alpha-quartz O2Si (space group P3_221, No. 154), Hg substitutional on Si, net spin 1 μB at charge -1 and 0 μB at charge -2, in a metastable form at charge -1 by r2SCAN (remark: such values missed their lab check) => Franck–Condon relaxation energy in charge state -1 after a vertical transition from charge state -2 0.80 eV, Huang–Rhys factor S for relaxation in charge state -1 from the geometry of charge state -2 29, effective vibrational quantum ħΩ at charge -1 along the generalized coordinate Q between charge states -1 and -2 18 meV, Franck–Condon relaxation energy in charge state -2 after a vertical transition from charge state -1 0.85 eV, Huang–Rhys factor S for relaxation in charge state -2 from the geometry of charge state -1 31, effective vibrational quantum ħΩ at charge -2 along the generalized coordinate Q between charge states -1 and -2 19 meV
β-N4Si3, Pt substitutional on Si, net spin 0 μB at charge 0 and 1 μB at charge -1 by DD-r2SCAN (remark: a lower electronic state was found; such values missed their lab check) => Franck–Condon relaxation energy in charge state 0 after a vertical transition from charge state -1 0.82 eV, Huang–Rhys factor S for relaxation in charge state 0 from the geometry of charge state -1 27, effective vibrational quantum ħΩ at charge 0 along the generalized coordinate Q between charge states 0 and -1 25 meV, Franck–Condon relaxation energy in charge state -1 after a vertical transition from charge state 0 0.84 eV, Huang–Rhys factor S for relaxation in charge state -1 from the geometry of charge state 0 25, effective vibrational quantum ħΩ at charge -1 along the generalized coordinate Q between charge states 0 and -1 27 meV
diamond cubic Si, Te substitutional, net spin 1 μB at charge +1 and 0 μB at charge 0 by DD-r2SCAN (remark: such values missed their lab check) => Franck–Condon relaxation energy in charge state +1 after a vertical transition from charge state 0 0.02 eV, Huang–Rhys factor S for relaxation in charge state +1 from the geometry of charge state 0 0.43, effective vibrational quantum ħΩ at charge +1 along the generalized coordinate Q between charge states +1 and 0 37 meV, Franck–Condon relaxation energy in charge state 0 after a vertical transition from charge state +1 0.01 eV, Huang–Rhys factor S for relaxation in charge state 0 from the geometry of charge state +1 0.42, effective vibrational quantum ħΩ at charge 0 along the generalized coordinate Q between charge states +1 and 0 36 meV
wurtzite GaN (space group P6_3mc, No. 186), vacant Ga site adjacent to a Sc substitutional on Ga, net spin 3 μB at charge 0 and 2 μB at charge -1 by HSE06 (remark: the spin is unsure; such values missed their lab check) => Franck–Condon relaxation energy in charge state 0 after a vertical transition from charge state -1 0.51 eV, Huang–Rhys factor S for relaxation in charge state 0 from the geometry of charge state -1 13, effective vibrational quantum ħΩ at charge 0 along the generalized coordinate Q between charge states 0 and -1 32 meV, Franck–Condon relaxation energy in charge state -1 after a vertical transition from charge state 0 0.54 eV, Huang–Rhys factor S for relaxation in charge state -1 from the geometry of charge state 0 13, effective vibrational quantum ħΩ at charge -1 along the generalized coordinate Q between charge states 0 and -1 34 meV
o-HfO2 (space group Pca2_1, No. 29), Ti substitutional on Hf, net spin 1 μB at charge +1 and 0 μB at charge 0 by HSE06 (remark: the same atoms are lower as another defect; from an extrapolated curve; such values missed their lab check) => Franck–Condon relaxation energy in charge state +1 after a vertical transition from charge state 0 1.09 eV, Huang–Rhys factor S for relaxation in charge state +1 from the geometry of charge state 0 31
sapphire (Al2O3), interstitial Co, net spin 3 μB at charge +2 and 2 μB at charge +1 by DD-r2SCAN (remark: such values missed their lab check) => Franck–Condon relaxation energy in charge state +2 after a vertical transition from charge state +1 1.34 eV, Huang–Rhys factor S for relaxation in charge state +2 from the geometry of charge state +1 16, effective vibrational quantum ħΩ at charge +2 along the generalized coordinate Q between charge states +2 and +1 79 meV, Franck–Condon relaxation energy in charge state +1 after a vertical transition from charge state +2 1.32 eV, Huang–Rhys factor S for relaxation in charge state +1 from the geometry of charge state +2 15, effective vibrational quantum ħΩ at charge +1 along the generalized coordinate Q between charge states +2 and +1 78 meV
wurtzite OZn, N substitutional on O, net spin 2 μB at charge +1 and 1 μB at charge 0 by r2SCAN (remark: one charge is never the lowest (negative U); one charge would lose its carrier to a band; from an extrapolated curve; such values missed their lab check) => Franck–Condon relaxation energy in charge state +1 after a vertical transition from charge state 0 0.26 eV, Huang–Rhys factor S for relaxation in charge state +1 from the geometry of charge state 0 6.2
Si2N2O (space group Cmc21), Zn on Si's site, net spin 3 μB at charge +1 and 2 μB at charge 0, in a metastable form at charge 0 by DD-r2SCAN (remark: the spin is unsure; such values missed their lab check) => Franck–Condon relaxation energy in charge state +1 after a vertical transition from charge state 0 0.99 eV, Huang–Rhys factor S for relaxation in charge state +1 from the geometry of charge state 0 14, effective vibrational quantum ħΩ at charge +1 along the generalized coordinate Q between charge states +1 and 0 60 meV, Franck–Condon relaxation energy in charge state 0 after a vertical transition from charge state +1 1.06 eV, Huang–Rhys factor S for relaxation in charge state 0 from the geometry of charge state +1 14, effective vibrational quantum ħΩ at charge 0 along the generalized coordinate Q between charge states +1 and 0 67 meV
diamond-cubic Ge (space group Fd-3m), Rh on Ge's site, net spin 0 μB at charge +1 and 1 μB at charge 0 by HSE06 (remark: such values missed their lab check) => Franck–Condon relaxation energy in charge state +1 after a vertical transition from charge state 0 0.13 eV, Huang–Rhys factor S for relaxation in charge state +1 from the geometry of charge state 0 13, effective vibrational quantum ħΩ at charge +1 along the generalized coordinate Q between charge states +1 and 0 11 meV, Franck–Condon relaxation energy in charge state 0 after a vertical transition from charge state +1 0.08 eV, Huang–Rhys factor S for relaxation in charge state 0 from the geometry of charge state +1 7.5, effective vibrational quantum ħΩ at charge 0 along the generalized coordinate Q between charge states +1 and 0 10 meV
4H-CSi, Be substitutional on C, on the quasi-cubic site of C, net spin 3 μB at charge +1 and 2 μB at charge 0 by HISS (remark: one charge is never the lowest (negative U); the same atoms are lower as another defect; the spin is unsure; such values missed their lab check) => Franck–Condon relaxation energy in charge state +1 after a vertical transition from charge state 0 0.49 eV, Huang–Rhys factor S for relaxation in charge state +1 from the geometry of charge state 0 7.5, effective vibrational quantum ħΩ at charge +1 along the generalized coordinate Q between charge states +1 and 0 59 meV, Franck–Condon relaxation energy in charge state 0 after a vertical transition from charge state +1 0.52 eV, Huang–Rhys factor S for relaxation in charge state 0 from the geometry of charge state +1 7.5, effective vibrational quantum ħΩ at charge 0 along the generalized coordinate Q between charge states +1 and 0 64 meV
β-Ga2O3 (space group C2/m), Pt on Ga's site, on the Ga site with 6 O neighbours at a mean 2.00 Å, net spin 0 μB at charge +1 and 1 μB at charge 0 by HSE06 (remark: such values missed their lab check) => Franck–Condon relaxation energy in charge state +1 after a vertical transition from charge state 0 1.58 eV, Huang–Rhys factor S for relaxation in charge state +1 from the geometry of charge state 0 28, effective vibrational quantum ħΩ at charge +1 along the generalized coordinate Q between charge states +1 and 0 53 meV, effective vibrational quantum ħΩ at charge 0 along the generalized coordinate Q between charge states +1 and 0 40 meV
GaInO4Zn (space group P2/m, No. 10), Tc substitutional on Ga, with its cations ordered, net spin 1 μB at charge +3 and 2 μB at charge +2 by HSE06 (remark: such values missed their lab check) => Franck–Condon relaxation energy in charge state +3 after a vertical transition from charge state +2 0.89 eV, Huang–Rhys factor S for relaxation in charge state +3 from the geometry of charge state +2 22, effective vibrational quantum ħΩ at charge +3 along the generalized coordinate Q between charge states +3 and +2 35 meV, Franck–Condon relaxation energy in charge state +2 after a vertical transition from charge state +3 0.98 eV, Huang–Rhys factor S for relaxation in charge state +2 from the geometry of charge state +3 24, effective vibrational quantum ħΩ at charge +2 along the generalized coordinate Q between charge states +3 and +2 36 meV